First-principles data

Formula, Symmetry, System, Functional, Remark, Result
the second intermediate in the aqueous cleavage of the Si-N bond of Si(NH2)2(OH)-NH2 (a cluster model of silicon nitride) by OH⁻ with N(CH3)4⁺, -, "3 further explicit waters, etchant at 1 mol/L, its parts already together, associative path; at this point: adduct", ωB97M-V/SMD//B3LYP-D4, -, Si-N Wiberg bond order (bond to the leaving group) 0.32; intrinsic atomic orbital charge on the central Si 1.76 e; intrinsic atomic orbital charge on the leaving N -0.77 e
amorphous In-Ga-Zn oxide (In:Ga:Zn = 5:1:3), -, "In atom (bonded to 5 O; 3.89 Å from the defect) at an O vacancy with one H 3.8 Å away (charge -1; as H on metal; the missing O was bonded to 1 Ga and 2 Zn; the metals nearest to the vacant site are In at 1.6 Å, In at 1.8 Å, Zn at 1.9 Å, Zn at 3.5 Å and In at 3.6 Å)", HSE06 on r²SCAN geometries, "such values missed their lab check, which had only other elements; a learned potential made the glass; it may ionize in a larger cell; metals trap two of the electrons, and in HSE06 such forms are almost never as stable as charge +1", quadrupole coupling C_Q of ¹¹⁵In -202 MHz
Ga vacancy near the a-SiO2/a-InGaZnO4 heterojunction, -, 2.6 Å into the amorphous InGaZnO4 from interface 1, HSE06, one site in one model; the glass itself may hold the carrier; the defect moves or rebonds away from this site; includes a wider rearrangement of the stack; an unsure charge correction; this method missed its lab check, transition level above valence band of amorphous InGaZnO4 (+3/+2) 0.56 eV
amorphous Ga-Zn oxide (Ga:Zn = 2:1), -, "Ga atom (bonded to 4 O; to 5 O without the defect; 2.77 Å from the defect) at an O vacancy with one H 4.1 Å away (charge -1; as H on metal; the missing O was bonded to 2 Ga and 1 Zn; the metals nearest to the vacant site are Zn at 1.3 Å, Ga at 1.4 Å, Ga at 2.5 Å, Ga at 3.3 Å and Ga at 3.7 Å)", LAK on r²SCAN geometries, such values missed their lab check; a learned potential made the glass; metals trap two of the electrons; includes a lasting rearrangement of the glass, quadrupole coupling C_Q of ⁷¹Ga -30.4 MHz
zinc-blende boron nitride, -, "substitutional S on the N site complexed with substitutional Si on the B site, in its lowest form at each charge", r2SCAN, not checked against measurements, lowest principal value of the elastic dipole (positive if it expands the crystal) (charge 0) 31.3 eV; middle principal value of the elastic dipole (positive if it expands the crystal) (charge 0) 47.0 eV; highest principal value of the elastic dipole (positive if it expands the crystal) (charge 0) 62.7 eV
"H/Si(100)-(2×1) (two H per dimer, one on each atom)", -, "one impact of a neutral 5 eV H atom, incident along the normal, aimed at a point 0.1 Å from the highest Si atom, on a line that passes 0.58 Å from H 1.4 Å above the top and 0.10 Å from Si at the top, slab at 0 K", r²SCAN molecular dynamics, "not checked against measurements; a longer run might end differently; one trajectory, not a mean", number of the slab's bonds left broken 0.00
AlHF2 adsorbed on Pt(111), -, -, optB88-vdW//rev-vdW-DF2, the same calculation in rev-vdW-DF2 missed its lab check, "adsorption energy (negative if bound) -0.97 eV; formation energy (against Al(s), HF(g) and H2(g)) -3.46 eV"
non-crystalline In-Ga oxide of metal composition In:Ga = 3:1, -, "O atom (neighbours In at 2.03 Å (which has 4 O), In at 2.10 Å (6 O), In at 2.20 Å (5 O); 2.63 Å from the defect) at an O vacancy holding two H (charge 0; as two H on metals; the missing O was bonded to 3 In and 1 Ga; nearest metals Ga at 2.1 Å, In at 2.2 Å, In at 2.2 Å, In at 2.3 Å and In at 3.6 Å)", r2SCAN, not checked against measurements; a learned potential made the glass; with the core hole its sign may differ, initial-state O 1s binding-energy shift (relative to its element's mean in the defect-free film) -0.56 eV; initial-state O 1s binding-energy shift (relative to the same atom without the defect) -0.26 eV
α-cristobalite SiO2(101) with single silanols (one OH per surface Si) at 4.9 per nm², -, "reaction O-Fe(C5H5)* + H2O + H2O → O-Fe(OH)* + CpH + H2O (co-reactant's ligand exchange; following O-H* + FeCp2 → O-Fe(C5H5)* + CpH; the grafted Fe is bonded to one O and one OH of the surface), 1.63 nm² cell", RPBE//r²SCAN+rVV10, r2SCAN+rVV10 missed its lab check on barriers, "activation barrier (from the adsorbed state) 0.91 eV; transition-state energy (relative to the separated reactants) 0.31 eV; reverse barrier (from the adsorbed products) 1.38 eV; overall barrier (largest rise from any state to a later one, desorption included) 1.17 eV"
purple plague, #225, "fluorite-type structure, in shear on (111) along [11-2], other stresses relaxed", RPBE, -, true shear stress (at 1.4% shear strain) 0.41 GPa; true shear stress (at 3.5% shear strain) 1.07 GPa; true shear stress (at 7% shear strain) 2.28 GPa; true shear stress (at 10.5% shear strain) 3.60 GPa; true shear stress (at 14% shear strain) 4.95 GPa; true shear stress (at 17.5% shear strain) 6.29 GPa
Si_2O≡Si dangling bond near the Si(001)/HfSiO4 interface, -, "0.7 Å into the Si from interface 1, the upper (001) face of Si against HfSiO4, total charge 0, reaction: Si• + H2O → Si-OH + H", r²SCAN+rVV10, "one path at one site in one model; the released atom ends up bonded, not free; more than one step, with one saddle converged; not checked against measurements", reverse barrier 1.02 eV
transition-state structure for N diffusing into the Rh(100) slab, -, "the most weakly bound atom of an adsorbed layer of 5.2 N atoms/nm² (3 per cell), with the others left on the surface, between its most stable site on the surface and that up to 2.15 Å deep", rev-vdW-DF2, -, "largest displacement of a host atom (in the cell, from all its N atoms together) 0.84 Å; strain energy of the host lattice (in the cell, from all its N atoms together) 1.80 eV"